{"compound": "Sc₈Bi₇Se", "space_group": "Fm3̄m, no. 225", "method": "DFT (r2SCAN)", "bulk modulus B_0 [GPa]": 65}